The (110) surface of MnSn4Te5 (I4) (6.9 Å film) was studied in r2SCAN+rVV10 (remark: not the ground state; doubtful: it includes the strain energy of another functional's geometry), where its surface energy equals 0.35 J/m².